[r2SCAN+rVV10] a shorted capacitor of polar (Pca21) HfO2 (111) between Pd(111) electrodes, 6 cation planes thick, fcc Pd strained to fit the film, abrupt single-domain model, polarization counted from cubic fluorite, at the interface that the polarization points toward (remark: not checked against measurements): areal density of contacts from the film's O to the electrode's Pd = 6.7 per nm², shortest length of contacts from the film's O to the electrode's Pd = 2.07 Å, mean length of contacts from the film's O to the electrode's Pd = 2.13 Å, areal density of contacts from the film's Hf to the electrode's Pd = 31.2 per nm², shortest length of contacts from the film's Hf to the electrode's Pd = 2.85 Å, mean length of contacts from the film's Hf to the electrode's Pd = 3.31 Å